Simulation summary

Within ωB97M-V//ωB97X-D3(BJ), gaseous Mo(NH2)Cl3 (remark: the singlet is spin-contaminated, so the true gap may be twice this) is found to have a ΔE(triplet → singlet) of 28.5 kJ mol⁻¹.
Within r2SCAN+rVV10//rev-vdW-DF2, the elementary step CH₃NC(CH₃)NCH* → CH₃CNCH* + CH₃N* on CoSi₂(110) with mixed Co/Si termination (remark: not checked against measurements) is found to have a reaction energy with each species adsorbed separately of -0.44 eV.
Within transition-state theory on r2SCAN+rVV10, one Se atom on free-standing monolayer h-BN with a four-atom hole (one B and its three neighbours) (remark: not checked against measurements; bonds of the sheet break open; only between two bound sites, not for getting free; leaving the opening costs more; rough, by a factor of ten or more; no tunnelling) is found to have a decimal logarithm of the 25 °C crossing rate in s⁻¹ over the through-sheet barrier from the as-landed state of -5.0, a log10 of the prefactor for crossing the barrier through the sheet in s⁻¹, from where it lands, 25 °C of 12.3, a decimal logarithm of the 400 °C crossing rate in s⁻¹ over the through-sheet barrier from the as-landed state of 4.7 and a log10 of the prefactor for crossing the barrier through the sheet in s⁻¹, from where it lands, 400 °C of 12.3.
Within PBEsol at r2SCAN's lattice, a complex of N at the As position and Si at the As position in gallium arsenide (GaAs) (charge state -1, Cs symmetry) is found to have a N–Ga separation averaged over 4 neighbours of the defect's nitrogen atom (64-site supercell, single-k-point sampling) of 2.074 Å and a Si–Ga separation averaged over 4 neighbours of the defect's silicon atom (64-site supercell, single-k-point sampling) of 2.394 Å.
Within ωB97M-V/SMD//B3LYP-D4, the second transition state in the aqueous cleavage of the Si-Si bond of SiF2-Si on an edge of a ten-atom cage cut from silicon and capped with H, as on a (100) face (a cluster model of silicon) by acid hydrolysis with H3O⁺ (3 further explicit waters, etchant at 1 mol/L, associative path; at this point: H transfer) is found to have a Si–Si(leaving group) Wiberg bond index of 0.91, an IAO atomic charge at the Si centre of 1.20 e and an IAO charge on the leaving Si of -0.03 e.
the reaction Rh(Me-amd)(CO)2* → Rh(CH3NC(CH3)NCH2)(CO)2* + H* on Rh(111) precovered with 10.2 H per nm² (1.57 nm² cell, Me-amd: N,N'-dimethylacetamidinate) was studied in rev-vdW-DF2, where its carbon-hydrogen distance in the activated complex (bond being broken) equals 1.60 Å, its abs(ν_imag) at the TS, rigid slab equals 810 cm⁻¹, its Bader charge on the adsorbate in the transition state (net) equals -0.06 e and its ZPE(TS) − ZPE(reactant state) equals -0.18 eV.
substitutional Mn on a Si site at the C54 TiSi₂(001)/Ti-terminated TiN(111) coincidence interface (solute coverage of one atom per 1.38 nm², surface unit cells matched 7:19, relative rotation 4.2°, -3.1% and -3.6% strain on TiN, a < b < c setting) was studied in DFT (r2SCAN) (remark: not checked against measurements; an idealized interface, with no sites tried inside the TiN; may depend strongly on the coverage; the host has moments that may be an artifact; the interface was relaxed in a higher electronic state; the conductor would break within itself first), where its E_seg,FS (substitutional site in bulk TiSi₂, solute on the TiSi₂ fracture surface, negative if favourable) equals -1.75 eV.
An In atom (bonded to 6 O; 3.12 Å from the defect) at an O vacancy (charge +2; the missing O was bonded to 2 In and 1 Ga; nearest metals In at 2.0 Å, In at 2.3 Å, Ga at 2.5 Å, In at 3.1 Å and In at 3.4 Å) in amorphous multicomponent oxide with In, Ga and Zn cations in a mole ratio of 2:1:1 was studied in LAK on r2SCAN geometries (remark: such values missed their lab check, which had only other elements; a learned potential made the glass; includes a lasting rearrangement of the glass), where its ¹¹⁵In quadrupolar coupling constant C_Q equals -169 MHz.